First-principles data

When a V_Hf-W_Hf pair in monoclinic hafnium(IV) oxide (P21/c) (charge -3, spin 1/2, about C1 symmetry, nucleus: Hf with 7 O at 2.06 to 2.25 Å, 3.48 Å from the atom with the most spin) is calculated with HSE06 (remark: hardly checked against measurements for such a metal; the isotropic part lacks core polarization), the smallest-magnitude principal value of the ¹⁷⁷Hf hyperfine tensor is 8.56 MHz, the ¹⁷⁷Hf principal hyperfine coupling constant (middle by magnitude) is 9.17 MHz and the principal component of A(¹⁷⁷Hf) with the largest absolute value is 9.18 MHz.
When a P_Si-Al_Si pair in HfSiO4 (hafnium(IV) silicate) (I41/amd) (charge +1, spin 1/2, about Cs symmetry, nucleus: Hf with 8 O at 2.06 to 2.29 Å, 2.2 Å from the atom with the most spin) is calculated with HSE06 (remark: the isotropic part lacks core polarization), the smallest-magnitude principal value of the ¹⁷⁷Hf hyperfine tensor is -13.1 MHz, the ¹⁷⁷Hf principal hyperfine coupling constant (middle by magnitude) is -13.4 MHz and the principal component of A(¹⁷⁷Hf) with the largest absolute value is -15.7 MHz.